orthorhombic Ni3Zn5 intermetallic in Cmmm
functional: r²SCAN
planar-surface αs: 36 %
plasmonic figure of merit −ε′/ε″ at 633 nm: 0.48
optical reflectivity at a wavelength of 633 nm: 55 %
T_vis (daylight, 10 nm thick film): 40 %
polarization contrast in reflectance at 633 nm: 19 points
⟨ε2^inter⟩ (λ = 800–2500 nm): 24.4

SrPt2 in Fd-3m
functional: r²SCAN
planar-surface αs: 40 %
plasmonic figure of merit −ε′/ε″ at 633 nm: 0.49
optical reflectivity at a wavelength of 633 nm: 64 %
T_vis (daylight, 10 nm thick film): 27 %
polarization contrast in reflectance at 633 nm: 0 points
intermediate-to-maximum principal plasma frequency ratio: 1

orthorhombic RhSb (rhodium antimonide) in Pnma
functional: r2SCAN+rVV10
planar-surface αs: 50 %
plasmonic figure of merit −ε′/ε″ at 633 nm: 0.00
optical reflectivity at a wavelength of 633 nm: 52 %
T_vis (daylight, 10 nm thick film): 24 %
polarization contrast in reflectance at 633 nm: 16 points
⟨ε2^inter⟩ (λ = 800–2500 nm): 20.1

orthorhombic Na3Pd4As4 (sodium palladium arsenide) in Pmmm
functional: r²SCAN
planar-surface αs: 43 %
plasmonic figure of merit −ε′/ε″ at 633 nm: 0.48
optical reflectivity at a wavelength of 633 nm: 53 %
T_vis (daylight, 10 nm thick film): 45 %
polarization contrast in reflectance at 633 nm: 33 points
intermediate-to-maximum principal plasma frequency ratio: 0.85

tetragonal BaRe2P2 (barium rhenium phosphide) in I4/mmm
functional: r²SCAN
planar-surface αs: 49 %
plasmonic figure of merit −ε′/ε″ at 532 nm: 0.00
optical reflectivity at a wavelength of 532 nm: 44 %
T_vis (daylight, 10 nm thick film): 35 %

SrPt3P in P4/nmm
functional: r²SCAN
planar-surface αs: 45 %
plasmonic figure of merit −ε′/ε″ at 532 nm: 0.13
optical reflectivity at a wavelength of 532 nm: 57 %
T_vis (daylight, 10 nm thick film): 21 %
polarization contrast in reflectance at 532 nm: 8 points

orthorhombic MgTi3N4 (magnesium titanium nitride) in Cmmm
functional: r²SCAN
planar-surface αs: 49 %
T_vis (daylight, 200 nm thick film): 1 %
intermediate-to-maximum principal plasma frequency ratio: 1

SrGaSn in P3m1
functional: r²SCAN
planar-surface αs: 55 %
plasmonic figure of merit −ε′/ε″ at 633 nm: 0.00
optical reflectivity at a wavelength of 633 nm: 51 %
T_vis (daylight, 10 nm thick film): 29 %

orthorhombic LiPdGe2 (lithium palladium germanide) in Pbam, wavelength: 800, thickness: 10
functional: r²SCAN
planar-surface αs: 35 %
T_vis (daylight, 10 nm thick film): 19 %
energy width of the hyperbolic regime: 0.00 eV
polarization contrast in reflectance at 800 nm: 4 points

cubic YPb3 intermetallic in Pm-3m
functional: r²SCAN
planar-surface αs: 25 %
plasmonic figure of merit −ε′/ε″ at 633 nm: 0.88
optical reflectivity at a wavelength of 633 nm: 74 %
T_vis (daylight, 10 nm thick film): 20 %

orthorhombic ScPtSi (scandium platinum silicide) in Pnma
functional: r²SCAN
planar-surface αs: 48 %
plasmonic figure of merit −ε′/ε″ at 633 nm: 0.00
optical reflectivity at a wavelength of 633 nm: 48 %

tetragonal YZrSb (yttrium zirconium antimonide) in I4/mmm
functional: r2SCAN+rVV10
planar-surface αs: 50 %
plasmonic figure of merit −ε′/ε″ at 633 nm: 0.00
optical reflectivity at a wavelength of 633 nm: 45 %
T_vis (daylight, 10 nm thick film): 34 %
polarization contrast in reflectance at 633 nm: 4 points

Ga3Al5 in Cmmm
functional: r²SCAN
planar-surface αs: 8 %
plasmonic figure of merit −ε′/ε″ at 633 nm: 2.64
optical reflectivity at a wavelength of 633 nm: 92 %
T_vis (daylight, 10 nm thick film): 7 %
polarization contrast in reflectance at 633 nm: 4 points
intermediate-to-maximum principal plasma frequency ratio: 0.98

tetragonal SrPd2P2 (strontium palladium phosphide) in I4/mmm
functional: r²SCAN
planar-surface αs: 51 %
plasmonic figure of merit −ε′/ε″ at 532 nm: 0.02
optical reflectivity at a wavelength of 532 nm: 38 %
T_vis (daylight, 10 nm thick film): 41 %
polarization contrast in reflectance at 532 nm: 35 points

orthorhombic ZrNbP (zirconium niobium phosphide) in Pnma
functional: r²SCAN
planar-surface αs: 44 %
plasmonic figure of merit −ε′/ε″ at 450 nm: 0.02
optical reflectivity at a wavelength of 450 nm: 51 %
polarization contrast in reflectance at 450 nm: 2 points

BaMg5In2Te in I4/mmm
functional: r2SCAN+rVV10
planar-surface αs: 28 %
plasmonic figure of merit −ε′/ε″ at 633 nm: 0.74
optical reflectivity at a wavelength of 633 nm: 75 %
T_vis (daylight, 10 nm thick film): 18 %
polarization contrast in reflectance at 633 nm: 3 points
intermediate-to-maximum principal plasma frequency ratio: 1